Simulation summary

adsorbed NH2 on tetragonal MoSi2(112) (Si termination, Si precoverage 16.9 nm⁻²), 1.24 nm² cell | rev-vdW-DF2 (remark: the surface itself rearranges; the layer rearranges into a lower form than its reference; the layer has a lower arrangement that the search missed) | minimum adsorbate–surface N–Si distance 1.73 Å | N–H bond distance in the adsorbate 1.02 Å